First-principles data

When a surface Ga atom (bonded to 4 O, and to Cl of the adsorbate; 2.1 Å below the adsorbate-free surface's top heavy atom) beside intact adsorbed HfCl4 on bare amorphous InGaZnO4 (coverage 0.86 per nm²) is calculated with PBEsol ΔSCF on r2SCAN+rVV10 geometries (remark: its lab check passed, but had no case like this; one small patch, and a learned potential made the glass; its calibration, in a metal, may not carry over), the Ga 2p3/2 XPS binding energy referred to the vacuum level of the surface before adsorption and calibrated to a single measured peak is 1123.31 eV. When a Ga atom (in CH3Ga; bonded to C, and to 2 Ru of the surface) of reacted GaMe3 (split into CH3Ga (on Ru), CH3 (on Ru) and CH3 (on Al and Ru)) on pristine RuAl(110) (coverage 1.00 per nm²) is calculated with RPBE ΔSCF on r2SCAN+rVV10 geometries (remark: its lab check passed, but had no case like this; its calibration, in a metal, may not carry over; other products may be lower), the Ga 2p3/2 core-level binding energy (CLBE, Fermi-level reference, aligned to one measured peak) is 1116.16 eV. We ran PBEsol ΔSCF on r2SCAN+rVV10 geometries on a surface Ga atom (bonded to 3 N, and to Cl of the adsorbate; 0.1 Å below the adsorbate-free surface's top heavy atom; one of 3 alike) beside the adsorbed product of the step HfCl4 → HfCl3* + Cl* on bare GaN(10-10) (coverage 1.01 per nm²) (remark: its lab check passed, but had no case like this; its calibration, in a metal, may not carry over; the product may have lower forms) and found that its Ga 2p3/2 XPS binding energy referred to the vacuum level of the surface before adsorption and calibrated to a single measured peak is 1121.85 eV. When a Ga atom (bonded to 3 C, and to O of the surface) of intact adsorbed GaMe3 on amorphous Al2O3 with 7.2 F per nm² (coverage 0.90 per nm²) is calculated with r2SCAN ΔSCF on r2SCAN+rVV10 geometries (remark: its lab check passed, but had no case like this; one small patch, and a learned potential made the glass; the surface is metastable, as it has a lower form; its calibration, in a metal, may not carry over; at best metastable, as a reacted form is lower; a bond of the surface opens), the Ga 2p3/2 XPS binding energy referred to the vacuum level of the surface before adsorption and calibrated to a single measured peak is 1124.06 eV. When a Ga atom (in C4H10Ga; bonded to 2 C, and to 4 W of the surface) of reacted GaEt3 (split into C4H10Ga (on W) and C2H5 (on W)) on bare W(110) (coverage 0.88 per nm²) is calculated with PBEsol ΔSCF on r2SCAN+rVV10 geometries (remark: its lab check passed, but had no case like this; its calibration, in a metal, may not carry over; other products may be lower), the Ga 2p3/2 core-level binding energy (CLBE, Fermi-level reference, aligned to one measured peak) is 1116.06 eV. We ran HSE06 ΔSCF on r2SCAN+rVV10 geometries on a Ga atom (in C6H19GaN3; bonded to 3 N, and to O of the surface) of reacted Ga(NMe2)3 (turned into C6H19GaN3 (with H from the slab, on O)) on (101) surface of α-cristobalite SiO2 with a single-silanol density of 4.9 nm⁻² (coverage 0.61 per nm²) (remark: its lab check passed, but had no case like this; its calibration, in a metal, may not carry over; other products may be lower) and found that its Ga 2p3/2 XPS binding energy referred to the vacuum level of the surface before adsorption and calibrated to a single measured peak is 1123.25 eV. When a Ga atom (in C2H6Ga; bonded to 2 C, and to N of the surface) of the adsorbed product of the step N-H* + GaMe3 → N-GaMe2* + CH4 on β-Si3N4(0001) surface with 6.0 NH2 and 6.0 NH groups per nm² (coverage 0.67 per nm²) is calculated with PBEsol ΔSCF on r2SCAN+rVV10 geometries (remark: its lab check passed, but had no case like this; its calibration, in a metal, may not carry over; the product may have lower forms), the Ga 2p3/2 XPS binding energy referred to the vacuum level of the surface before adsorption and calibrated to a single measured peak is 1121.47 eV. When a Ga atom (in C2H6Ga; bonded to 2 C, and to 2 O of the surface) of reacted GaMe3 (split into C2H6Ga (on O) and CH3 (on Zn)) on hydroxylated wurtzite ZnO(0001) with a bridging OH density of 5.6 × 10¹⁴ cm⁻² (coverage 0.92 per nm²) is calculated with r2SCAN ΔSCF on r2SCAN+rVV10 geometries (remark: its lab check passed, but had no case like this; the slab has an unscreened polarization field; the slab's own field lowers the top's lines by roughly 0.2 eV against the substrate's; its calibration, in a metal, may not carry over; other products may be lower), the Ga 2p3/2 XPS binding energy referred to the vacuum level of the surface before adsorption and calibrated to a single measured peak is 1120.38 eV. We ran RPBE ΔSCF on r2SCAN+rVV10 geometries on a Ga atom (in C4H10Ga; bonded to 2 C, and to 3 Ru of the surface) of reacted GaEt3 (split into C4H10Ga (on Ru) and C2H5 (on Ru)) on Ru(0001) with one hcp-bound O atom per four top-layer Ru atoms (2×2 periodicity) (coverage 0.99 per nm²) (remark: its lab check passed, but had no case like this; its calibration, in a metal, may not carry over; other products may be lower) and found that its Ga 2p3/2 core-level binding energy (CLBE, Fermi-level reference, aligned to one measured peak) is 1115.93 eV. We ran HSE06 ΔSCF on r2SCAN+rVV10 geometries on GaAs(100)-(2×2), ending in As dimers with one H each (remark: its lab check passed, but had no case like this; its calibration, in a metal, may not carry over) and found that its Ga 2p3/2 binding energy (interior line, about 6 Å deep, referenced to the vacuum level, calibrated to one measured line) is 1121.52 eV and its As 3d5/2 binding energy (interior line, about 6 Å deep, referenced to the vacuum level, calibrated to one measured line) is 45.55 eV. When a surface Ga atom (bonded to 4 O; 3.4 Å below the surface's top heavy atom; one of 4 alike) of hydroxyl-covered β-Ga2O3(010) slab with 5.8 terminal and 5.8 bridging OH per nm² of surface is calculated with r2SCAN ΔSCF on r2SCAN+rVV10 geometries (remark: its lab check passed, but had no case like this; its calibration, in a metal, may not carry over), the Ga 2p3/2 CEBE (vs. vacuum, calibrated to one measured line) is 1122.70 eV. When a Ga atom (in CH3Ga; bonded to C, and to 3 Rh of the surface) of reacted GaMe3 (split into CH3Ga (on Rh) and 2 × CH3 (on Rh)) on clean Rh(111) surface (coverage 1.01 per nm²) is calculated with PBEsol ΔSCF on r2SCAN+rVV10 geometries (remark: its lab check passed, but had no case like this; its calibration, in a metal, may not carry over; other products may be lower), the Ga 2p3/2 core-level binding energy (CLBE, Fermi-level reference, aligned to one measured peak) is 1116.10 eV. We ran PBEsol ΔSCF on r2SCAN+rVV10 geometries on a Ga atom (bonded to 6 O) of gaseous tris(acetylacetonato)gallium (Ga(acac)3) (isolated molecule) (remark: its lab check passed, but lacked some of these elements; its calibration, in a metal, may not carry over) and found that its Ga 2p3/2 CEBE (vs. vacuum, calibrated to one measured line) is 1122.37 eV.